With TASK, we obtain for the Ge_2O≡Ge• dangling bond with added SH, near the HfO₂/Ge(001) interface (0.3 Å from the bottom HfO₂/Ge(001) interface (interface 2), on the Ge side) (remark: one site in one model; shallow levels aren't counted; a lower structure may be missing; a nearby site is lower; a lower state of another sort isn't counted) a charge state stable for all Fermi levels in the Ge band gap of 0.00 e.